Simulation summary

(110) surface of molybdenum, initially bare, with 10.7 bromine atoms added per square nanometer, recoil ejection of Br from the surface, primary knock-on atom Br in the topmost position, 1 Br–Mo bond to the slab, directed along the normal toward vacuum, 0.84 nm² cell, 0 K | r²SCAN (remark: this method missed its lab check on differences between elements' cohesive energies) | rigid dissociation energy for loss of neutral Br (no atoms relaxed) 2.50 eV
H/Si(111) (initially one H atop each surface Si) with 0.9 × 10¹⁴ cm⁻² of added HF, recoil ejection of H from the surface, H bonded to 1 surface Si atom and 0.69 Å lower than the highest atom, initial velocity along the outward normal, 1.15 nm² supercell, T = 0 K | PBEsol on r²SCAN geometries (remark: the same calculation in r2SCAN missed its lab check on differences between elements' cohesive energies) | rigid dissociation energy for loss of neutral H (no atoms relaxed) 3.48 eV
(-111) facet of monoclinic HfO2, bare before replacement of O by 2 Br at 3.1 nm⁻², recoil ejection of HfBr2 from the surface, kick along the outward normal to the entire HfBr2 group with the ligands it shares with neighbours, 4 Hf–O and 3 Br–Hf surface bonds, Hf 2.50 Å beneath the top atom, cell area 1.31 nm², 0 K | r²SCAN (remark: not checked against measurements) | unrelaxed removal energy of neutral HfBr2 (all atoms fixed) 19.05 eV